First-principles data

transition-state theory on rev-vdW-DF2//r²SCAN+rVV10 run on clean Ru(10-10), reaction BuSH → C4H9S* + H* (by C-H scission; BuSH = butanethiol), A = 0.92 nm², P = 10 Pa (remark: this method missed its lab check on sticking probabilities; assumes that the H is carried off; its electronic state is in doubt; r2SCAN+rVV10's magnetism here may be an artefact; with estimated vibrations) finished: log10 of the net turnover frequency in s⁻¹ at 150 °C, neglecting competing reactions = 4.4, log10 of the net turnover frequency in s⁻¹ at 250 °C, neglecting competing reactions = 4.4, log10 of the net turnover frequency in s⁻¹ at 350 °C, neglecting competing reactions = 4.3, log10 of the net turnover frequency in s⁻¹ at 450 °C, neglecting competing reactions = 4.3
B2GP-PLYP-D3(BJ)//ωB97X-D3(BJ) run on reaction GaHCl2(g) → GaHCl(g) + Cl(g) (remark: not checked against measurements) finished: bond dissociation energy at 0 K = 4.31 eV
transition-state theory on r²SCAN+rVV10 run on a single Rh adatom on Ta(100) (remark: this method missed its lab check on barriers; the prefactor is assumed, and may be tenfold off) finished: rate constant kex(25 °C) per path for exchange with a surface atom = 1.2e-25 s⁻¹, rate constant kex(100 °C) per path for exchange with a surface atom = 3.9e-18 s⁻¹, rate constant kex(250 °C) per path for exchange with a surface atom = 1.4e-09 s⁻¹, rate constant kex(400 °C) per path for exchange with a surface atom = 7.8e-05 s⁻¹
TASK on r²SCAN geometries run on InAs (F-43m) at a substitutional S doping level of 6.6×10²⁰ cm⁻³ (As-site dopant fraction x = 3.7%), neutral dopants in a periodic supercell, lattice constants fixed at the undoped r2SCAN+rVV10 values, without SOC (remark: not checked against measurements) finished: electron–dopant scattering potential (rms matrix element × cell volume) for states 0.60 Å⁻¹ apart and 1.21 eV from the band edge = 140 eV Å³
r²SCAN run on amorphous In-Ga oxide (In:Ga = 3:1), O atom (bonded to 2 In and 1 Ga; 3.73 Å from the defect) at an O vacancy (charge +2; the missing O was bonded to 1 In and 2 Ga; nearest metals Ga at 2.0 Å, Ga at 2.1 Å, In at 2.2 Å, Ga at 3.2 Å and In at 3.2 Å) (remark: not checked against measurements; a learned potential made the glass; without the cell's charged background, about 0.2 eV higher per unit of positive charge; with the core hole its sign may differ) finished: initial-state O 1s core-level shift (CLS) from the mean O binding energy in the defect-free film = 0.01 eV, initial-state ΔBE(O 1s) vs. the same atom without the defect = -0.08 eV
r²SCAN+rVV10 run on α-cristobalite SiO2(101) with 4.9 single silanols per nm², band of the symmetric Ga-C stretch of CH3 bonded to Ga (mixed with the motion of the slab's own bonds; 2 modes per cell) at the reacting site after the step O-H* + GaMe3 → O-GaMe2* + CH4, 1.6 nm² cell (remark: the product may have lower forms; less sure, as it couples to atoms that were held) finished: contrib. of named motion to band = 42 %
rev-vdW-DF2 run on Co(0001) with adsorbed CHOH (remark: this method missed its lab check; some starts fell apart, so it may be short-lived) finished: formation energy relative to CH4(g), H2O(g) and H2(g) = 1.47 eV
r²SCAN+rVV10//rev-vdW-DF2 run on reaction Ir(acac)(CO)2(g) + 9/2 O2(g) → Ir(s) + 6 CO2(g) + CO(g) + 7/2 H2(g), acac: acetylacetonate (remark: this method missed its lab check, putting depositions too far uphill) finished: reaction energy from total electronic energies = -16.34 eV, Gibbs reaction energy at 200 °C, all gases at 1 bar each = -19.78 eV, Gibbs reaction energy at 300 °C, all gases at 1 bar each = -20.37 eV, Gibbs reaction energy at 400 °C, all gases at 1 bar each = -20.96 eV
LAK on r²SCAN geometries run on amorphous Ga-Zn oxide (Ga:Zn = 1:5), O atom (neighbours Zn at 1.92 Å (which has 3 O), Zn at 1.97 Å (4 O), Zn at 2.13 Å (4 O), Zn at 2.18 Å (5 O); 2.4 Å from the defect) at an O vacancy (charge +1; the missing O was bonded to 1 Ga and 2 Zn; nearest metals Ga at 1.8 Å, Zn at 1.8 Å, Zn at 1.8 Å, Zn at 3.1 Å and Zn at 3.4 Å) (remark: not checked against measurements; a learned potential made the glass; this form is never the stable one in HSE06) finished: isotropic component of the ¹⁷O hyperfine tensor = -49.2 MHz, smallest-magnitude principal component of the oxygen-17 hyperfine interaction = -38.8 MHz, principal ¹⁷O HFCC (middle in magnitude) = -39.3 MHz, principal ¹⁷O HFCC (largest in magnitude) = -69.4 MHz
r²SCAN+rVV10 run on ZrCp(NMe2)3 adsorbed on Si(100)-(2×1), with one OH and one H on each dimer, and every OH on the same side of the row, non-dissociative adsorption, θ = 0.85 nm⁻² (remark: not checked against measurements; at best metastable, as a reacted form is lower in r2SCAN+rVV10) finished: Ead (negative values indicate attraction to the surface) = -1.04 eV
LAK on r²SCAN geometries run on amorphous gallium zinc oxide with an atomic Ga:Zn ratio of 5:1, O atom (bonded to 3 Ga; 3.72 Å from the defect) at interstitial H (charge -1; as a hydroxyl; nearest metals Ga at 2.4 Å, Ga at 2.6 Å, Ga at 2.6 Å, Ga at 2.8 Å and Zn at 2.8 Å) (remark: such values missed their lab check; a learned potential made the glass; it may ionize in a larger cell; metals trap two of the electrons, and in HSE06 such forms are almost never as stable as charge +1; includes a lasting rearrangement of the glass; the sign means little, as η is near 1) finished: NQCC C_Q for ¹⁷O = 4.18 MHz
r²SCAN+rVV10 run on Hf(NMe2)4 adsorbed on TiN(111), with a full layer of O in the places of the next N, non-dissociative adsorption, θ = 0.68 nm⁻² (remark: not checked against measurements; an idealized termination; a bond of the surface opens) finished: Ead (negative values indicate attraction to the surface) = -1.96 eV
scalar-relativistic LDA run on isolated Sn⁰–I⁰ atom pair, pair energy minus the sum of the isolated-atom energies, lowest state found (remark: not checked against measurements) finished: pair potential V(r) at r = 1.4 Å = 56.60 eV, pair potential V(r) at r = 1.5 Å = 37.85 eV, pair potential V(r) at r = 1.6 Å = 24.92 eV, pair potential V(r) at r = 1.8 Å = 9.504 eV, pair potential V(r) at r = 2 Å = 1.915 eV, pair potential V(r) at r = 2.2 Å = -1.686 eV
HSE06 on r²SCAN geometries run on amorphous indium zinc oxide with an atomic In:Zn ratio of 1:3, O atom (bonded to 1 In and 3 Zn; 3.70 Å from the defect) at an O vacancy holding two H (charge +2; as one H on metal and a hydroxyl; the missing O was bonded to 3 In and 1 Zn; nearest metals Zn at 2.1 Å, In at 2.1 Å, In at 2.2 Å, In at 2.7 Å and Zn at 2.8 Å) (remark: such values missed their lab check; a learned potential made the glass) finished: NQCC C_Q for ¹⁷O = 1.78 MHz
rev-vdW-DF2//r²SCAN+rVV10 run on clean Cu(100), etch step HCl(g) → Cl (on 4 Cu) + H (on 2 Cu) (HCl breaking its H-Cl bond), 1.01 nm² surface cell (remark: not checked against measurements; a lower path may exist) finished: intrinsic activation energy (relative to the adsorbed reactant) = 0.09 eV, energy of the transition state relative to the isolated reactants = -0.11 eV, activation energy of the reverse reaction = 1.25 eV, overall barrier height, max(Ej − Ei) for state j after state i = 0.09 eV
TASK on r²SCAN geometries run on SiGe (F-43m) with Sb on 1.56% of the Si sites (3.7×10²⁰ cm⁻³), ordered alloy, periodic array of neutral dopants, at the undoped r2SCAN lattice, no spin-orbit coupling (remark: the same calculation in HSE06 missed its lab check) finished: Fermi energy EF above the valence-band maximum (VBM) = 1.229 eV, m*e,opt = 0.326 m_0, unscreened plasma frequency = 1.24 eV
PBEsol + Boltzmann transport with a constant mean free path run on Mg4Ir7As6 [Im-3m, cubic], r2SCAN lattice parameters and atomic positions (remark: the same calculation in r2SCAN missed its lab check) finished: 1/(e·abs(mean RH)) at 295 K = 6.45 ×10²² cm⁻³, Hall mobility at 295 K normalized to a 1 nm mean free path = 0.397 cm2/V·s
ωB97M-V without VV10//ωB97X-D3(BJ) run on gaseous Ga(AsH3), name: (arsine)gallium finished: molecular dipole moment = 1.52 D
scalar-relativistic r²SCAN run on an isolated pair of neutral Ar and Fe atoms, lowest electronic state found, positive if the Fe end is positive finished: dipole moment function μ(R) at R = 1.1 Å = 1.39 D, dipole moment function μ(R) at R = 1.2 Å = 1.63 D, dipole moment function μ(R) at R = 1.3 Å = 1.36 D, dipole moment function μ(R) at R = 1.4 Å = 0.98 D, dipole moment function μ(R) at R = 1.5 Å = 0.55 D, dipole moment function μ(R) at R = 1.6 Å = -0.56 D
r²SCAN run on H_i in a-In-Ga-Zn-O (In:Ga:Zn = 4:1:1), charge +1, H bonded to an O whose In neighbours lie at 2.09, 2.28, 2.41 Å, next O at 2.04 Å from the H (remark: a learned potential made the glass; this method's wavenumbers just missed their lab check) finished: harmonic vibrational frequency of the O-H stretch = 3638 cm^-1, R_O-H = 0.972 Å, Bader charge on H = 0.59 e
HSE06+D3(BJ)//r²SCAN+rVV10 run on single Cu adatom on 1L-WSe2, no chemical reaction with the support (remark: the same calculation in r2SCAN+rVV10 missed its lab check) finished: adatom binding energy Eb, free-atom reference (positive = bound) = 1.05 eV
GGA-PBEsol run on α-Ge, point defect Al_{Ge}, in the q = -1 charge state (remark: the host's gap nearly or wholly closes in this functional) finished: harmonic aluminum–germanium stretch constant for the 4 closest germanium atoms = 6.9 eV/Å²
HSE06 on r²SCAN+rVV10 geometries run on boron-doped AlN, rocksalt phase, doping level 4.17% of cation sites, cell and ions relaxed to zero stress, single Al46B2N48 SQS cell (remark: this method missed its lab check) finished: computed VBM–CBM gap (counting any defect levels) = 4.83 eV
LAK on r²SCAN geometries run on amorphous multicomponent oxide with In, Ga and Zn cations in a mole ratio of 2:1:1, H atom (neighbours Ga at 1.63 Å (which has 3 O), Ga at 1.79 Å (4 O); nearest O at 2.41 and 2.48 Å) at an O vacancy holding one H (charge -1; as H on metal; the missing O was bonded to 2 Ga and 1 Zn; nearest metals Ga at 1.7 Å, Ga at 1.9 Å, Zn at 2.4 Å, Ga at 2.6 Å and Ga at 3.7 Å) (remark: such values missed their lab check, which had only other elements; a learned potential made the glass; the structure isn't a minimum in HSE06; metals trap two of the electrons, and in HSE06 such forms are almost never as stable as charge +1) finished: ²H C_Q = 0.096 MHz, asymmetry parameter η of the electric field gradient tensor = 0.06
ωB97M-V//ωB97X-D3(BJ) run on P(CF3)3 → P(CF3)2 + CF3 (gas phase) (remark: not checked against measurements) finished: bond dissociation energy at 0 K = 3.05 eV
harmonic transition-state theory on rev-vdW-DF2 run on CHC* → CH* + C* on Si-terminated NiSi2(111) (remark: this method missed its lab check on barriers; the surface itself rearranges) finished: decadic logarithm of the forward rate coefficient in s⁻¹ at 200 °C = -11.3, decadic logarithm of the forward rate coefficient in s⁻¹ at 300 °C = -7.1, decadic logarithm of the forward rate coefficient in s⁻¹ at 400 °C = -4.1, log10 of the reverse rate constant in s⁻¹ at 300 °C, per site at unit coverages = 4.5
r²SCAN with a full core hole run on amorphous multicomponent oxide with In, Ga and Zn cations in a mole ratio of 3:1:2, O atom (neighbours Ga at 1.83 Å (which has 4 O), Zn at 2.08 Å (4 O), In at 2.18 Å (6 O), In at 2.35 Å (6 O)), no defects, quench no. 2, restructured to lower energy, spectral broadening 1 eV, energy calibration based on the experimental peak position of ZnO (remark: such values missed their lab check; a learned potential made the glass) finished: O K-edge absorption onset at a cross section of 0.25 Mb = 532.24 eV, centre of gravity of the oxygen K-edge X-ray absorption spectrum over 528–548 eV = 538.18 eV, 1st peak energy in O K-XANES (of 2 peaks) = 534.6 eV, photon energy of O K-edge absorption peak 2 of 2 = 539.2 eV
HSE06 on r²SCAN geometries run on InGaZnO4 in the amorphous phase, In atom (bonded to 4 O; to 5 O without the defect; 2.76 Å from the defect) at an O vacancy holding one H (charge +1; as H on metal; the missing O was bonded to 3 In and 1 Zn; nearest metals Zn at 2.1 Å, In at 2.1 Å, In at 2.6 Å, In at 2.8 Å and Ga at 3.0 Å) (remark: such values missed their lab check, which had only other elements; a learned potential made the glass; the structure isn't a minimum in HSE06) finished: C_Q (e²qQ/h) of ¹¹⁵In = -304 MHz
HSE run on cristobalite-like GeSe2 [I-42d, tetragonal], point defect B_{i} (remark: a lower state may be missing; a charge may not be stable; the host's gap may be too narrow; this method missed its lab check) finished: E(0/-1) - E_VBM = 1.38 eV, E_CBM - E(0/-1) = 1.10 eV
PBE0-D3(BJ)//ωB97X-D3(BJ) run on the gas-phase dissociative electron attachment e⁻ + SiEtF2 → SiF2 + C2H5⁻ (remark: not checked against measurements) finished: 0 K thermochemical threshold energy = 2.13 eV
r²SCAN run on amorphous In-Ga-Zn oxide (In:Ga:Zn = 1:1:4), O atom (bonded to 2 Ga and 1 Zn; 2.51 Å from the defect) at an O vacancy (charge +2; the missing O was bonded to 1 Ga and 3 Zn; nearest metals Zn at 1.8 Å, Zn at 2.3 Å, Zn at 2.3 Å, Ga at 2.3 Å and Ga at 3.2 Å) (remark: not checked against measurements; a learned potential made the glass; includes a lasting rearrangement of the glass; without the cell's charged background, about 0.2 eV higher per unit of positive charge; with the core hole its sign may differ) finished: initial-state O 1s core-level shift (CLS) from the mean O binding energy in the defect-free film = 0.10 eV, initial-state ΔBE(O 1s) vs. the same atom without the defect = -0.18 eV
rev-vdW-DF2//r²SCAN+rVV10 run on amorphous Al2O3 surface with an OH density of 7.2 nm⁻², reaction Mo(MeCp)(CO)2(NO) → Mo(MeCp)(CO)(NO)* + CO (Mo(MeCp)(CO)2(NO) = dicarbonyl(methylcyclopentadienyl)(nitrosyl)molybdenum), 1.11 nm² supercell (remark: r2SCAN+rVV10 missed its lab check on barriers; one patch of a glass that a learned potential made; the slab has a lower form) finished: Ea from the adsorbed state = 1.28 eV, apparent barrier (transition state vs. separated reactants) = 0.35 eV